crystal & case & theory & remark & energetically favoured charge state with E_F at the top of the Si0.5Ge0.5 valence band [e] & stable defect charge state at E_F = E_C of Si0.5Ge0.5 [e] \\
\hline
interstitial hydrogen near the interface of SiO2 with Si0.5Ge0.5(001) pseudomorphically strained to Si & host a-SiO2, depth from interface 2: 1.1 Å, bonded neighbors: 2 Si at q = +1, 1 Si at q = -1 & r2SCAN & one site in one model; shallow levels aren't counted; its rebonding leaves an atom further out short of a bond; its depth differs with its charge & 0.00 & -1 \\
Si dangling bond (backed by one Ge, one O and one Si) with As in place of the Si near the interface of HfO2/SiO2 on Si0.5Ge0.5(001) strained to Si & 0.6 Å beneath interface 1 in Si0.5Ge0.5, upper (001) Si0.5Ge0.5–SiO2 interface & TASK & one site in one model; shallow levels aren't counted & 0.00 & -2 \\